At the rev-vdW-DF2 level, an adlayer of Cp on Ru(10-15) (1.35 nm² cell) shows a work function (0.7 per nm²) of 4.39 eV, a mean Bader charge per adsorbate (0.7 per nm²) of -0.35 e, a work function (1.5 per nm²) of 4.07 eV, a mean Bader charge per adsorbate (1.5 per nm²) of -0.34 e, a work function (2.2 per nm²) of 3.90 eV and a mean Bader charge per adsorbate (2.2 per nm²) of -0.39 e.
According to rev-vdW-DF2, an adlayer of CoCp on Al/Co-terminated CoAl(110) (slab cell with a surface area of 1.6 nm²) (remark: a forced packing, past saturation; the program warned about an electronic state) has a work function (5.0 per nm²) of 4.30 eV and a mean Bader charge per adsorbate (5.0 per nm²) of -0.55 e.
At the rev-vdW-DF2//r²SCAN+rVV10 level, H-covered TiN(100) at a coverage of 22.4 H atoms/nm², starting from the clean surface (0.71 nm² slab cell) (remark: a rebuilt layer, which a real surface needn't reach) shows a work function of 2.79 eV and a change in work function from the unmodified surface of -0.40 eV.
At the rev-vdW-DF2 level, a Cp adlayer on silicon-terminated NiSi2(111) (slab cell with a surface area of 1.54 nm²) shows a work function (0.7 per nm²) of 4.57 eV, a mean Bader charge per adsorbate (0.7 per nm²) of -0.53 e, a work function (1.3 per nm²) of 4.15 eV, a mean Bader charge per adsorbate (1.3 per nm²) of -1.55 e, a work function (2.0 per nm²) of 3.99 eV and a mean Bader charge per adsorbate (2.0 per nm²) of -1.55 e.
According to r²SCAN+rVV10, a pseudomorphically strained Pb thin film on an adsorbate-free TaC(100) substrate (overlayer coverage Θ = 1 monolayer) has a work function of 3.94 eV, a shortest distance from the first layer to substrate C of 3.15 Å, a Bader charge per atom of the first layer of 0.04 e and a magnitude of the top layer's Hirshfeld spin moment per atom of 0.00 μB.
At the rev-vdW-DF2 level, an adlayer of PF3 on Rh(111) (1.01 nm² cell) shows a work function (1.0 per nm²) of 5.52 eV, a mean Bader charge per adsorbate (1.0 per nm²) of 0.08 e, a work function (2.0 per nm²) of 5.57 eV, a mean Bader charge per adsorbate (2.0 per nm²) of 0.08 e, a work function (3.0 per nm²) of 5.61 eV and a mean Bader charge per adsorbate (3.0 per nm²) of 0.09 e.
According to r²SCAN+rVV10, a pseudomorphic Fe film on Rh(111) (3 ML thick) (remark: the slab's magnetism may be an artefact) has a work function of 4.67 eV, a shortest distance from the first layer to substrate Rh of 2.56 Å, a Bader charge per atom of the first layer of 0.26 e, a magnitude of the top layer's Hirshfeld spin moment per atom of 2.99 μB and a top layer's d-band centre relative to the Fermi level of -1.22 eV.
According to rev-vdW-DF2, an adlayer of atomic I on Al-terminated NiAl(100) (1.0 nm² cell) has a work function (4.0 per nm²) of 4.34 eV, a mean Bader charge per adsorbate (4.0 per nm²) of -0.72 e, a work function (5.0 per nm²) of 4.34 eV, a mean Bader charge per adsorbate (5.0 per nm²) of -0.70 e, a work function (6.0 per nm²) of 4.49 eV and a mean Bader charge per adsorbate (6.0 per nm²) of -0.68 e.
At the RPBE on rescaled r²SCAN geometries level, a free-standing 3.07 nm thick (100) film of NiSi [Pnma] (48 atomic layers, both faces Si-terminated and cut 0.87 Å above the next Ni layer) (remark: this method missed its lab check on elements' work functions) shows a work function of 4.73 eV.
At the r²SCAN+rVV10 level, a pseudomorphic Pd film on Au(100) (overlayer coverage Θ = 1 monolayer) shows a work function of 5.05 eV, a shortest distance from the first layer to substrate Au of 2.78 Å, a Bader charge per atom of the first layer of 0.00 e, a magnitude of the top layer's Hirshfeld spin moment per atom of 0.00 μB and a top layer's d-band centre relative to the Fermi level of -1.43 eV.
At the r²SCAN+rVV10 level, initially bare W(110), after adsorbing 1.2 H per nm² (0.85 nm² cell) (remark: this method missed its lab check on level shifts) shows a work function of 4.91 eV and a change in work function from the unmodified surface of -0.03 eV.
According to rev-vdW-DF2, an adlayer of SiCl on Ir(111) (1.03 nm² cell) has a work function (7.8 per nm²) of 4.85 eV, a mean Bader charge per adsorbate (7.8 per nm²) of 1.06 e, a work function (8.7 per nm²) of 4.78 eV, a mean Bader charge per adsorbate (8.7 per nm²) of 1.05 e, a work function (9.7 per nm²) of 4.57 eV and a mean Bader charge per adsorbate (9.7 per nm²) of 1.04 e.